Simulation summary

Crystal & Symmetry & System & Method & Result \\
\hline
ZnAlAsS & Pca21 & - & r2SCAN & cell volume per atom 21.2 Å³/atom \\
triclinic Ga5V4O16(PO4)·H2O & P1, triclinic & - & r2SCAN & cell volume per atom 16.6 Å³/atom \\
orthorhombic BaSrSi4(001) & Pnma, orthorhombic & - & r2SCAN+rVV10 & ionisation energy 3.41 eV \\
orthorhombic ScNi2Pt9CuZn3(101) & Pmmm, orthorhombic & slab: large & RPBE & OH adsorption energy (RPBE) -0.45 eV \\